DFT results

Calculations on sodium in an interstitial position in B3 AlP with DD-RSH-CAM yield a shortest Na–Al separation, defect charge +1 of 2.56 angstrom.